1. Zn3N2 (P63/mmc): r2SCAN meta-GGA ρ 6.397 g/cm3, mean NN distance 2.020 Å, lattice parameter a 3.366 Å, unit cell dimension c 11.86 Å, first-shell ⟨d⟩ at the Zn site 2.076 Å; vs experiment: Zn3N2 (cubic, Ia-3): density 6.222 g/cm³
2. CuRu4MoNb2 (P4/mmm), lattice fixed to that of Nb2MoRu4Ag: DFT-LDA density of states N(E) averaged over approximately EF ± 0.2 eV 0.853 states/eV per atom
3. AgTi3 (Pm-3n): HSE06 hybrid DFT density of states N(E) averaged over approximately EF ± 0.4 eV 0.742 states/eV per atom, highest Gamma-point phonon wavenumber of the calculated cell 309.2 cm^-1
4. HfNa2Rb2Te4 (C222): HSE06 hybrid DFT (remark: doubtful) electron band mass 1.14 m0
5. ScBaS2F (P4/mmm): PET-MAD-S 1.6 (machine-learned potential) single-crystal elastic constant C44 40.70 GPa, isotropic Poisson ratio (VRH) 0.229, longitudinal wave velocity of the polycrystalline aggregate 5.817 km/s, transverse sound velocity vt of the polycrystalline aggregate 3.447 km/s, θD from elastic constants 407.3 K
6. SnBaTe2 (P4/mmm): RPA@r²SCAN (remark: doubtful: it includes the strain energy of another functional's geometry) mixing energy relative to SnTe and BaTe in the Fm-3m structure 100.5 meV per atom
7. Sc4SnO8 (C2/m): MACE-MPA-0 (machine-learned potential) cell volume per atom 14 Å^3/atom
8. Pt5Ag2 (I4/mmm): vdW-DF2 calculated band-gap energy 0.0 eV
9. SiGe (P-6m2), biaxially strained by +0.5% in the (0001) plane: DFT (PBEsol) strain energy per atom 0.655 meV per atom, half-trace of the in-plane stress tensor (compression negative) 0.995 GPa
10. BeTe (F-43m), -2.25% uniaxial strain along [110]: HSE06 hybrid DFT calculated smallest valence-to-conduction band gap at the same k-point 4.196 eV, strain energy per atom 4.217 meV per atom, uniaxial tensile stress (negative in compression) -2.662 GPa; vs experiment: unstrained BeTe (zinc blende, F-43m): smallest direct gap 4.1 eV (300 K, optical reflection)
11. CsCl-type CoSi (Pm-3m): HSE06 hybrid DFT cell volume per atom 11 Å^3/atom
12. CdMg3At8 (I-42m): PET-MAD-S 1.6+D3(BJ) (machine-learned potential) compression modulus 13 GPa